Computed values

With GGA-PBEsol, we obtain for the (11-20) face of rhombohedral Co1 Ru1 in R-3m (7.7 Å thin film) (remark: doubtful) a net magnetization of 0.7 μ_B/atom. Calculations on the neutral point defect Ti_{Br} in rhombohedral titanium(III) bromide (TiBr3) in R-3 (simulation box of 32 atoms) with r²SCAN (remark: doubtful) yield a spin polarisation near the Fermi level of 83.35 %, a total spin magnetic moment of the cell of 9 Bohr magnetons and a highest spin moment of any atom of 1.049 Bohr magnetons. With r²SCAN, we obtain for the neutral point defect Ti_{Nb} in orthorhombic Nb1 Si4 Ti1 in F222 (simulation box of 36 atoms) a density of states within about 0.4 eV of the Fermi energy of 0.265 states/eV per atom. Calculations on the neutral point defect Si_{Sn} in tetragonal Mg2 N4 Si1 Sn1 in I-4 (40-atom cell, μi = μi(pure element)) with GGA-PBEsol (remark: doubtful: it includes the strain energy of another functional's geometry) yield an E_f of -2.5 eV.